Computed values

Task: estimate the r²SCAN result for PdTi6S12 (space group C2/m).
Answer: absorption of a small sphere in water (400 to 700 nm) 16 μm²/μm³ and absorption of a small sphere in water (700 to 1350 nm) 6.1 μm²/μm³